Computed values

| Crystal | Symmetry | lab value | Method | Bulk modulus B [GPa] |
|---|---|---|---|---|
| NaSbF6 | Fm-3m | - | PBE | 20 |
| Ac$_2$NiHfO$_6$ | P2$_1$/c, No. 14 | - | r²SCAN | 152 |
| LuIr$_3$B$_2$ | P6/mmm, No. 191 | - | r²SCAN | 271 |
| RbPd2As2 | I4/mmm | - | r²SCAN | 32 |
| Sr$_2$C$_3$ON$_4$(CO$_3$) | P1, No. 1 | - | r2SCAN+rVV10 | 71 |
| BeF$_2$ | I$\bar{4}$2d, No. 122 | BeF2 (amorphous): bulk modulus = 19 GPa (adiabatic) | r²SCAN | 12 |
| RbTi$_3$O$_5$N | C2/m, No. 12 | - | r2SCAN+rVV10 | 79 |
| CaBe$_2$N$_2$ | Pnma, No. 62 | - | r²SCAN | 81 |
| VMo$_2$Si$_6$ | C222, No. 21 | - | r²SCAN | 211 |
| rhombohedral K1 P3 Zn4 | R-3m | - | r²SCAN | 56 |
| B2O3 | P21/m | B2O3 (amorphous): bulk modulus = 12.83 GPa (adiabatic, from measured elastic constants, Brillouin scattering) | r2SCAN+rVV10 | 38 |
| ScAlB$_2$ | R3m, No. 160 | - | r²SCAN | 139 |
| Re$_2$BeSi$_3$ | P4mm, No. 99 | - | r²SCAN | 251 |
| NbCrSi | P$\bar{6}$2m, No. 189 | - | r²SCAN | 174 |
| Tl$_5$ScO$_4$ | P2$_1$/m, No. 11 | - | r2SCAN+rVV10 | 27 |
| CaGeN$_2$ | I$\bar{4}$2d, No. 122 | - | r²SCAN | 126 |
| NaTiF$_5$ | P2$_1$/m, No. 11 | - | r2SCAN+rVV10 | 34 |
| EuRu$_2$Sb$_2$ | I4/mmm, No. 139 | - | r²SCAN | 95 |
| calcite-type VBO$_3$ | - | - | r2SCAN+U | 204 |
| TiCuSi | Pnma | - | r²SCAN | 162 |
| Ba$_6$O$_5$(OH)$_2$ | P1, No. 1 | - | r²SCAN | 65 |
| GaZrTe | P4/nmm, No. 129 | - | r²SCAN | 87 |
| Cs$_2$BaCl$_4$ | I$\bar{4}$2d, No. 122 | - | r2SCAN+rVV10 | 25 |
| Y$_3$Al$_3$Cr$_2$O$_{12}$ | Ia$\bar{3}$d, No. 230 | - | r2SCAN+U | 183 |